Computed values

LAK on r2SCAN geometries predicts that a Zn atom (bonded to 4 O; 3.21 Å from the defect) at an O vacancy (charge 0; the missing O was bonded to 1 Ga and 2 Zn; nearest metals Zn at 1.5 Å, Ga at 1.7 Å, Zn at 1.9 Å, Zn at 3.2 Å and Zn at 3.5 Å) in a-InGaZnO4 cooled at a rate of 3 × 10¹² K/s (remark: such values missed their lab check; a learned potential made the glass) has a ⁶⁷Zn C_Q of -29.5 MHz.
r²SCAN predicts that wurtzite GaN doped with 2.08% B on the cation sites (fully relaxed Ga47BN48 supercell, one special quasi-random structure) (remark: not checked against measurements) has a k_t² of 1.3 %.
scalar-relativistic MP2 predicts that an isolated pair of neutral N and Os atoms (lowest electronic state found, classical scattering by the repulsive part of the potential, by centre-of-mass energy) (remark: not checked against measurements) has a diffusion cross section at 100 eV of 2.59 Å², a diffusion cross section at 300 eV of 1.66 Å², a diffusion cross section at 1000 eV of 0.870 Å² and a diffusion cross section at 3000 eV of 0.417 Å².
harmonic transition-state theory on RPBE//rev-vdW-DF2 gives the reaction Al(CH3)3Br* → Al(CH3)2Br* + CH3* on Mo(110) (remark: an adsorbate has partly split; a pose with a barely broken bond is lower; the path may rise further; only an estimate, as no saddle converged; a reactant or product has no intact minimum; further bonds break past the saddle) a 200 °C forward rate constant, log10(k/s⁻¹) of 8.0, a 300 °C forward rate constant, log10(k/s⁻¹) of 8.6 and a 400 °C forward rate constant, log10(k/s⁻¹) of 9.1.
ωB97M-V/SMD//B3LYP-D4 predicts that the hydrolytic cleavage of the Si-C bond in aqueous SiF3-CH3 (a cluster representing a low-k OSG dielectric) (no further explicit waters, etchant at 1 mol/L, direct path with no adduct) (remark: this method missed its lab check) has a ΔE‡_elec(gas) contribution to ΔG‡ (25 °C) of 181.1 kJ mol⁻¹, a solvation part of ΔG_act (continuum model, T = 25 °C) of -8.8 kJ mol⁻¹, a ZPE part of the Gibbs barrier (25 °C) of -3.9 kJ mol⁻¹, a ΔH_therm contribution to ΔG‡(25 °C) of -3.3 kJ mol⁻¹ and an entropic barrier −TΔS‡ at 25 °C of 29.1 kJ mol⁻¹.
ωB97M-V//ωB97X-D3(BJ) gives gaseous IrS2 (name: iridium disulfide) (remark: spin-contaminated) a S 3p contribution to the hole orbital after ionisation without geometry relaxation of 52 %, an Ir 5d contribution to the hole orbital after ionisation without geometry relaxation of 46 % and an RMS radius of the orbital vacated by vertical ionization of 1.7 angstrom.
harmonic transition-state theory on rev-vdW-DF2 gives CH3NH2* → CH3NH* + H* on Cu(111) (remark: this method missed its lab check on barriers) a 200 °C forward rate constant, log10(k/s⁻¹) of -1.8, a 300 °C forward rate constant, log10(k/s⁻¹) of 0.8, a 400 °C forward rate constant, log10(k/s⁻¹) of 2.6, a common logarithm of the rate constant of the back reaction in s⁻¹ per site, at 300 °C and unit coverages of 5.4 and a base-10 logarithm of the reactive sticking coefficient at 300 °C of -8.9.
HSE06 gives Si substituting for Pb (Si_{Pb}) in tetragonal PbTiO3 a nearest-neighbour Si–O distance, charge state +2 of 1.68 angstrom, an off-centre displacement of the Si atom at charge +2 of 1.48 angstrom, a nearest-neighbour Si–O distance, charge state +1 of 1.77 angstrom, an off-centre displacement of the Si atom at charge +1 of 0.99 angstrom, a nearest-neighbour Si–O distance, charge state 0 of 1.93 angstrom and an off-centre displacement of the Si atom at charge 0 of 0.67 angstrom.
r²SCAN gives C on B's site next to O on N's site in BN (F-43m) (charge 0, atom: O with 3 B at 1.51 Å, part of the defect) a ground-state partial charge on oxygen from Bader analysis of -1.60 e.
r²SCAN predicts that Pca2₁ ZrO2 with 6.25% Gd on cation sites, compensated by vacancies on 1.56% of O sites ((001) film, in-plane biaxial strain -1%, a single quasi-random Zr30Gd2O63 configuration) (remark: not checked against measurements) has a cell parameter a of 5.239 angstrom, a lattice constant b of 5.048 angstrom and a lattice parameter c of 5.172 angstrom.
ωB97X-D3(BJ) predicts that the gas-phase reaction WCl5 + SiF(OH)(OSiH3)2 → W(OSiF(OSiH3)2)Cl4 + HCl (second reactant: a molecular model of a silanol beside a fluoride; surface modeled: silica) has a Δ_rS(298 K, 1 bar) of -62.1 J/(mol K) and a zero-point energy correction to the reaction enthalpy of -6.2 kJ mol⁻¹.
r²SCAN gives the F-for-O substitution in amorphous In-Ga oxide with 2 In to every 1 Ga (Fermi energy set to the CBM, with respect to ½F2 and ½O2) (remark: a learned potential made the glass; not checked against measurements; some of its traps are shallow in r2SCAN, and may ionise in a larger cell) a standard deviation of the site-dependent formation energy for the charge state q = -1 of 0.52 eV.
ωB97M-V//ωB97X-D3(BJ) predicts that gaseous FeBr (name: iron monobromide) (remark: not checked against measurements; a ground state's spin is unsure) has a vertical ionization energy of 7.85 eV, an adiabatic ionization energy of 7.71 eV, a vertical electron affinity (VEA) of 1.78 eV and an AEA of 1.82 eV.
B3LYP-D4/C-PCM gives the intermediate in the aqueous oxidation of the Si-H bond of SiH(GeH3)F-H (a cluster model of SiGe) by H2O2 (3 further explicit waters, etchant at 1 mol/L, multistep oxidation; at this point: adduct) a r(Si–H_leaving) of 1.485 angstrom, an interatomic distance between Si and O in the new bond of 1.920 angstrom and a bond angle between the newly attached and departing groups of 89 deg.
r2SCAN+rVV10 gives one Mg atom on freestanding single-layer h-BN with an isolated B monovacancy (TS for passing through the sheet) a d_⊥ from the sheet mid-plane of 0.00 angstrom, an atoms-in-molecules (AIM) charge on Mg of 1.68 e, a Hirshfeld magnetic moment of Mg of 0.04 μ_B, a net spin magnetization of 1 μ_B, a r_min(Mg–N) of 1.84 angstrom and a ΔE_def(sheet) of 0.91 eV.
BEEF-vdW on rev-vdW-DF2 geometries predicts that an ordered monolayer of the thiol C11H24S (R-SH → RS* + H*, R = undecyl, H* on a surface anion) on pristine (101) face of TiO2 in the anatase structure (remark: not checked against measurements; a small difference, which magnifies errors; at one density or more, protons moved, so the layer isn't quite the equation's product) has a differential reaction energy per molecule from 2.58 to 3.45 molecules/nm² (negative = favorable) of -0.6 eV and a differential reaction energy per molecule from 3.45 to 5.17 molecules/nm² (negative = favorable) of -0.4 eV.
rev-vdW-DF2//r2SCAN+rVV10 predicts that the reaction HfCl4 → HfCl3* + Cl* at a full inhibitor layer of benzaldehyde (bound by benzaldehyde → C7H5O* + ½ H2; 2.5 per nm²), less one molecule per cell, on bare (0001) face of ruthenium (cell footprint 1.57 nm²) (remark: not checked against measurements; an unconfirmed saddle; the inhibitors move aside, over an unknown barrier) has a TS energy relative to separated reactants of -0.49 eV, a ΔE‡ (from the adsorbed state) of 0.80 eV and a ΔE_TS, inhibited minus uninhibited surface, each at its best site of 1.84 eV.
harmonic transition-state theory on optB88-vdW//rev-vdW-DF2 predicts that cleavage of SiH3CH2CHCH2* into CH2CHCH2* and SiH3* on IrSi(011) terminated by Si (axis convention b < a < c) (remark: the same calculation in rev-vdW-DF2 missed its lab check on barriers; a pose with a barely broken bond is lower; it probably has a faster way to split) has a 200 °C forward rate constant, log10(k/s⁻¹) of -1.7, a 300 °C forward rate constant, log10(k/s⁻¹) of 0.8 and a 400 °C forward rate constant, log10(k/s⁻¹) of 2.6.
rev-vdW-DF2 predicts that In in place of one Si atom 4.2 Å below the Si-terminated TaSi2(10-12) surface has a height of In relative to the top atomic plane of the clean surface of -4.07 angstrom, a deviation of the indium atom from the regular lattice position of 0.10 angstrom, a d_min(In–Si) of 2.65 angstrom, a d_min(In–Ta) of 2.74 angstrom, a QTAIM charge of In of -0.05 e and a maximal displacement magnitude among host atoms of 0.24 angstrom.
r2SCAN+rVV10 predicts that the band of the Hf-O stretch of OH bonded to Hf (one mode per cell) at the reacting site before the step O-H* + MoO2Cl2 → O-MoO2Cl* + HCl on hydroxylated monoclinic HfO2(-111), with 2.3 terminal OH and 2.3 bridging OH per nm² (1.3 nm² cell) (remark: not checked against measurements; less sure, as it couples to atoms that were held) has an integrated IR absorption intensity per cell, polarised along the surface normal of 26 km/mol.
CCSD(T)//ωB97X-D3(BJ) gives the abstraction reaction AlF3 + SiCl3 → AlF2 + SiCl3F in the gas phase a reaction enthalpy ΔH_r (298 K) of 1.7 kJ mol⁻¹.
HSE06 on r2SCAN geometries gives a Ga atom (bonded to 5 O; 2.18 Å from the defect) at an O vacancy holding two H (charge +2; as one H on metal and a hydroxyl; the missing O was bonded to 3 Ga; nearest metals Ga at 1.8 Å, Ga at 1.9 Å, Ga at 2.2 Å, Ga at 2.8 Å and Ga at 2.9 Å) in am-Ga2O3 (remark: such values missed their lab check; a learned potential made the glass; the sign means little, as η is near 1) a ⁷¹Ga quadrupolar coupling constant C_Q of -10.4 MHz.
r2SCAN on HSE06 geometries gives B substituting for Si complexed with C substituting for O (B_{Si}–C_{O}) in α-quartz SiO2 (#154) (charge 0, spin 1/2, about C1 symmetry, nucleus: O with 2 Si at 1.61 to 1.63 Å, 2.93 Å from the atom with the most spin) (remark: in a test radical the isotropic part was over 25% off the all-electron value) a ¹⁷O Fermi contact term of -11.3 MHz and a ¹⁷O anisotropic HFCC A_aniso (A∥ = A_iso + 2A_aniso) of -1.90 MHz.
scalar-relativistic r2SCAN predicts that a two-atom system of uncharged Mn and I in free space (μ < 0 if I is δ−, lowest-energy electronic solution found) has a dipole moment function μ(R) at R = 0.7 Å of -1.29 D, a dipole moment function μ(R) at R = 0.8 Å of -3.37 D, a dipole moment function μ(R) at R = 0.9 Å of -1.45 D, a dipole moment function μ(R) at R = 1 Å of -0.20 D, a dipole moment function μ(R) at R = 1.1 Å of -0.08 D and a dipole moment function μ(R) at R = 1.2 Å of 0.42 D.